{"formula": "hydrogenated amorphous silicon carbon nitride (SiCN:H) with 21 at.% H (model composition Si46N32C26H28)", "case": "one HF molecule, site of lowest insertion energy in one supercell, nearest atom of the unperturbed glass 2.26 Å from its center, tightest contact H–N 1.64 Å", "xc": "PBE0-D3(BJ) on r2SCAN+rVV10 geometries", "remark": "not checked against measurements; the glass is a bond-switching model; for the intact gas, which may also react with the glass", "E_sol (vs. free gas, < 0 if bound) [eV]": -0.61}
{"formula": "isolated Al atom dissolved in a-SiOC (9% C, no H)", "case": "charge q = +1, EF − E_VBM = Eg/2, mean of the per-cell minimum-energy sites", "xc": "HSE06 on r2SCAN geometries", "remark": "not checked against measurements; the glass is a bond-switching model; the glass settled further in some cells", "E_sol vs. isolated Al atom [eV]": -3.06}
{"formula": "titanium aluminum nitride TiAlN2", "sg": "I4_1/amd, No. 141", "case": "interstitial Au, atomically ordered alloy", "xc": "r²SCAN", "remark": "not checked against measurements", "Au defect formation energy (reference: elemental bulk Au) [eV]": 12.13}
{"formula": "low-density amorphous SiO2", "case": "one H2 molecule, site of lowest insertion energy in one supercell, nearest atom of the unperturbed glass 3.11 Å from its center, tightest contact H–O 2.87 Å", "xc": "r2SCAN on r2SCAN+rVV10 geometries", "remark": "not checked against measurements; the glass is a bond-switching model", "E_sol (vs. free gas, < 0 if bound) [eV]": -0.04}
{"formula": "one extra Li atom in amorphous SiC:H containing 42% H", "case": "charge q = +1, EF − E_VBM = Eg/2, mean of the per-cell minimum-energy sites", "xc": "r²SCAN", "remark": "not checked against measurements; the glass is a bond-switching model; the glass settled further in some cells", "solution energy with respect to elemental bulk Li [eV]": 0.06, "E_sol vs. isolated Li atom [eV]": -1.51}
{"formula": "TiSi2 (titanium disilicide)", "sg": "Fddd, No. 70", "case": "Ni incorporated on the Si sublattice, rich conditions defined by equilibrium with the elemental solids or by vacancy formation energies falling to zero, other intermetallic or compound phases disregarded", "xc": "RPBE on r2SCAN geometries", "remark": "not checked against measurements", "defect formation energy of dissolved Ni, Ti-rich chemical potentials, bulk Ni reference [eV]": 0.23, "defect formation energy of dissolved Ni, Si-rich chemical potentials, bulk Ni reference [eV]": 1.00}
{"formula": "interstitially incorporated Sn in amorphous Ta50N32O18", "case": "relaxed from the largest voids, site-averaged", "xc": "r²SCAN", "remark": "not checked against measurements; a learned potential made the glass", "solution energy with respect to elemental bulk Sn [eV]": 1.56}
{"formula": "Ti2N", "sg": "P42/mnm", "case": "Au on Ti's site, rich limits set by the pure elements or spontaneous vacancies, ignoring other compounds", "xc": "r²SCAN", "remark": "not checked against measurements", "defect formation energy of dissolved Au, Ti-rich chemical potentials, bulk Au reference [eV]": 4.06, "defect formation energy of dissolved Au, N-rich chemical potentials, bulk Au reference [eV]": 1.86}